{"formula": "pristine Ir(111)", "case": "Cl atom (in Cl4Mo; bonded to Mo) of the adsorbed product of the step MoCl5 → MoCl4* + Cl*, adsorbed at a surface density of 0.98 × 10¹⁴ per cm²", "xc": "PBEsol ΔSCF on r²SCAN+rVV10 geometries", "remark": "not checked against measurements; the product may have lower forms", "ΔBE(Cl 2p3/2) vs. Cl bonded to H in HCl(g) (adsorbate-free surface work function Φ added) [eV]": -3.84}